Calculated properties

r²SCAN-D4//ωB97X-D3(BJ) run on the gas-phase dissociative ionization e⁻ + ZnMe(hfac) → Zn(hfac)⁺ + CH3 + 2 e⁻, hfac: hexafluoroacetylacetonato (remark: not checked against measurements) finished: thermodynamic energy threshold E_thr at 0 K = 10.94 eV